DFT results

According to r2SCAN+rVV10, the band of the Si-O stretch of OH bonded to Hf and Si (mixed with the torsion of OH bonded to Si; 2 modes per cell) at the reacting site before the step Hf-O-H* + Ti(OMe)4 → Hf-O-Ti(OMe)3* + MeOH (earlier: HfCl4 binds at O-H and loses Cl as HCl, then H2O replaces the grafted group's Cl with OH, releasing HCl (three times)) on OH-terminated α-cristobalite SiO2(101) with 4.9 single Si-OH groups per nm² (1.6 nm² cell) (remark: such values missed their lab check in r2SCAN+rVV10) has a mean harmonic wavenumber weighted by IR intensity of 843 cm-1 and a vibrational wavenumber in the harmonic approximation with hydrogen exchanged for deuterium of 720 cm-1.
According to r2SCAN ΔSCF on r2SCAN+rVV10 geometries, a C atom (bonded to 2 H, C and Zn; C-C 1.53 Å, C-Zn 1.96 Å) of intact adsorbed ZnEt2 on surface-fluorinated (-111)-oriented monoclinic HfO2 (fluorine areal density 18.3 nm⁻²) (coverage 0.76 per nm²) (remark: its lab check passed, but had no case like this; the surface is metastable, as it has a lower form; a bond of the surface opens) has a C 1s binding energy (referenced to the vacuum level of the adsorbate-free surface, calibrated to one measured line) of 289.63 eV.
At the HSE06 level, a near-interface V_Al in a pseudomorphic Al0.5Ga0.5N/GaN(0001) heterostructure (1.6 Å into the Al0.5Ga0.5N from interface 1, the Ga face, (0001), of GaN against Al0.5Ga0.5N, at a site bonded to 4 N) (remark: one site in one model; a metastable level; the defect moves or rebonds away from this site; includes a wider rearrangement of the stack; this method missed its lab check; includes rebonding) shows a vertical transition level relative to the valence band maximum of GaN, q = +3 → +2 of 2.06 eV, an E(q = +2, geometry of q = +3) − E(q = +2, relaxed geometry) of 1.03 eV, a vertical transition level relative to the valence band maximum of GaN, q = +2 → +3 of -0.12 eV, an E(q = +3, geometry of q = +2) − E(q = +3, relaxed geometry) of 1.14 eV and a mass-weighted structural difference between the equilibrium geometries in charge states +3 and +2 of 4.1 amu^½ Å.